DFT results

crystal, case, theory, remark, result
(101)-oriented alpha-cristobalite SiO2 with 4.9 Q3 Si-OH surface sites per nm², "band of the bend of CH bonded to two C and Ru (mixed with the C-C stretch of CH bonded to two C and Ru; the 3rd highest in wavenumber of 5 such; 2 modes per cell) at the reacting site after the step O-H* + RuCp2 → O-Ru(C5H5)* + CpH, computational cell 1.6 nm² in area", r²SCAN+rVV10, not checked against measurements; the product may have lower forms, IR intensity per cell with the field normal to the surface 3.2 km/mol
Si(100)-(2×1)-H phase with all dimers doubly occupied as H–Si–Si–H, "band of the C-C stretch of CH3 bonded to C (mixed with the rock of CH3 bonded to N; rock of CH3 bonded to C; one mode per cell) at the reacting site after the step Si-H* + Hf(NEtMe)4 → Si-NEtMe* + HfH(NEtMe)3, computational cell 1.2 nm² in area", PBEsol, "not checked against measurements; the product may have lower forms; rough, from few k-points", sum of the two in-plane components of the infrared intensity per cell 33 km/mol